DFT results

Within HSE06, of the electrons alone, at long wavelengths, Mg$_2$SnGeN$_4$ (space group Pmn2$_1$) is found to have a refraction index of 2.198 and a double refraction of 0.135.